{"compound": "tetragonal CaIrLaSr2", "space_group": "P4/mmm, tetragonal", "method": "r²SCAN", "formation energy [eV/atom]": -0.3}